DFT results

ordered Zr$_{0.25}$Ti$_{0.75}$Ge$_{0.75}$Si$_{1.25}$ in P2, Al dopant on a Ge site (next to 2 Ge, 7 Si, 3 Ti and 2 Zr), 1 of 9 replaced
functional: PET-OMAD-S (machine-learned potential)
substitution energy: 0.38 eV

TaNb3As2P2 in P1, Mo substituting for Nb (next to 2 As and 4 P), 1 in 9
functional: PET-OMat-S (machine-learned potential)
substitution energy: 0.95 eV

SrAgCuSi$_2$ (strontium silver copper silicide) in I$\bar{4}$m2, Cd dopant on an Ag site, 1 of 5 replaced
functional: hybrid DFT (HSE06)
substitution energy: 0.02 eV

wurtzite-derived ZnSiN$_2$, Rh dopant on a Zn site, 1 of 8 replaced
functional: r2SCAN+D3(BJ)
substitution energy: 3.59 eV

Pd3PtGe2 in C2/c, Si substituting for Ge, 1 in 8
functional: DFT-PBEsol
substitution energy: -0.57 eV

Cs$_3$SO$_4$F in P$\bar{4}$3m, Cl dopant on a F site, 1 of 4 replaced
functional: hybrid DFT (HSE06)
remark: doubtful: it includes the strain energy of another functional's geometry
substitution energy: 1.91 eV

Ba$_3$SiO$_5$ in I4/mcm, Ti dopant on a Ba site (8-fold site), 1 of 12 replaced
functional: SevenNet-l3i5 (machine-learned potential)
substitution energy: 1.41 eV

W$_2$Si (tungsten silicide) in Fddd, Al dopant on a Si site, 1 of 12 replaced
functional: hybrid DFT (HSE06)
substitution energy: 0.85 eV

Pt4CuAl3 in C2/m, Ga substituting for Al (next to 4 Al and 8 Pt), 1 in 12
functional: DFT (r2SCAN)
substitution energy: 1.03 eV

TiNbWAl$_5$ intermetallic in P4/mmm, Ta dopant on a W site, 1 of 4 replaced
functional: MACE-MPA-0 (machine-learned potential)
substitution energy: -0.78 eV

Ti$_2$PtPdGa$_2$ intermetallic in P$\bar{6}$m2, Pb dopant on a Ga site (next to 3 Pd, 2 Pt and 6 Ti), 1 of 12 replaced
functional: hybrid DFT (HSE06)
substitution energy: 1.56 eV

Sc$_2$GaAl$_3$N$_6$ (scandium gallium aluminum nitride) in P4mm, Co dopant on an Al site (site 3 of 3), 1 of 12 replaced
functional: AM05
remark: doubtful: it includes the strain energy of another functional's geometry
substitution energy: 3.26 eV

Pd$_2$Sn intermetallic in Pnma, Bi dopant on a Sn site, 1 of 8 replaced
functional: r2SCAN+D3(BJ)+SOC
remark: doubtful: it includes the strain energy of another functional's geometry
substitution energy: 1.34 eV

Ta$_3$RuSe$_8$ (tantalum ruthenium selenide) in Cm, Bi dopant on a Se site (site 3 of 4), 1 of 16 replaced
functional: DFT (LDA)
remark: doubtful: it includes the strain energy of another functional's geometry
substitution energy: 2.26 eV

L12 Pd$_3$Fe in Pm$\bar{3}$m, Be dopant on a Pd site, 1 of 24 replaced
functional: DFT (r2SCAN)
substitution energy: -0.19 eV

plattnerite (PbO$_2$), Mg dopant on a Pb site, 1 of 8 replaced
functional: AM05
remark: doubtful: it includes the strain energy of another functional's geometry
substitution energy: 0.03 eV

ordered HgSe$_{0.2}$Te$_{0.8}$ in Cm, Ag dopant on a Hg site (site 5 of 5), 1 of 15 replaced
functional: PET-OMat-S+D3(BJ) (machine-learned potential)
substitution energy: 0.37 eV

Sc$_6$Al$_2$O (scandium aluminum oxide) in Fm$\bar{3}$m, C dopant on an O site, 1 of 4 replaced
functional: DFT-PBEsol
substitution energy: 4.46 eV

Li$_2$ThAs$_2$ (lithium thorium arsenide) in P$\bar{3}$m1, Te dopant on an As site, 1 of 18 replaced
functional: r2SCAN+SOC
remark: doubtful: it includes the strain energy of another functional's geometry
substitution energy: 0.25 eV

TaNb$_6$In intermetallic in Pm$\bar{3}$, Ge dopant on an In site, 1 of 4 replaced
functional: DFT-PBEsol
substitution energy: -1.28 eV

Sr3ScTi2O9 in P-3m1, Zr substituting for Sr (site 2 of 2), 1 in 6
functional: DFT-PBEsol
substitution energy: -2.01 eV

ordered Mg$_{1.5}$Cd$_{0.5}$SnO$_4$ in Imm2, N dopant on an O site (next to 1 Cd, 2 Mg and 1 Sn), 1 of 16 replaced
functional: MACE-MPA-0 (machine-learned potential)
substitution energy: 5.07 eV

CdO in Fm-3m, Ga substituting for Cd, 1 in 16
functional: DFT-PBEsol
substitution energy: -1.39 eV

ordered In$_{0.125}$Al$_{0.875}$As in R3m, Zn dopant on an Al site (site 2 of 7), 1 of 21 replaced
functional: OFR2
remark: doubtful: it includes the strain energy of another functional's geometry
substitution energy: 1.13 eV